Computed values

Within DFT-r2SCAN, NiAgCu2 (space group I4/mmm) is found to have a compression modulus of 157 GPa.

Within DFT-r2SCAN, Cr (space group Im-3m) (at 2 GPa) is found to have a density of states N(E) averaged over approximately E$_{F}$ ± 0.2 eV of 0.612 states/eV per atom and a Fermi velocity averaged over the Fermi surface of 5.714 10⁵ m/s.